DFT results

According to HSE, an O atom (bonded to 2 Si at 1.61 to 1.62 Å with an angle of 170°; 2.3 Å from the defect's centre; 2.1 Å into the amorphous SiO2 from the interface) at an O vacancy (charge 0; 0.2 Å into the amorphous SiO2 from the interface) in a stack of Si(001)–SiO2 interface model 2 (remark: one small model of the interface) has an IAO partial charge on O in the ground state of -0.93 e.